Computed values

PtNiSi$_{2}$ in Pmc2$_{1}$, orthorhombic was studied in PBE, where its a equals 3.484 angstrom, its unit-cell parameter b equals 5.855 angstrom and its c lattice constant equals 5.399 angstrom.
La$_{3}$Ac in Pm$\bar{3}$m, cubic was studied in r2SCAN, where its K$_{0}$ equals 23 GPa.
A sheet of BN was studied in HSE06@PBE, where its ionization potential equals 6.64 eV.
Within PET-OMat-S+D3(BJ) (machine-learned potential), a neutral $\mathrm{Sn_{Ti}}$ center in TiSnS$_{3}$Se in P3m1, trigonal (24-atom cell, μ$_{i}$ = μ$_{i}$(pure element)) is found to have a formation enthalpy of 2.80 eV.
Li4Cd2SiGeO8 in C2 was studied in PBE+D3, where its effective mass of electrons equals 0.44 m₀.
ScNbP$_{2}$Br$_{2}$ in Pm, monoclinic was studied in PBE+D3(BJ), where its average volume per atom equals 22.7 Å3/atom.
Within PBE, the (11-20) surface of PbSnSeTe in R3m (6.7 Å film) is found to have an ionization potential of 4.48 eV.
Within PBEsol, HfTiO$_{4}$ in C2/m, monoclinic is found to have an a of 10.75 angstrom, a unit-cell parameter b of 3.878 angstrom, a c lattice constant of 7.740 angstrom, a mass density of 6.408 g cm⁻³, a ⟨d$_{NN}$⟩ of 1.960 angstrom and a conventional unit-cell parameter β of 111.2 °. In experiments on HfTiO4 (Pbcn), the density is 7.21 g/cm³.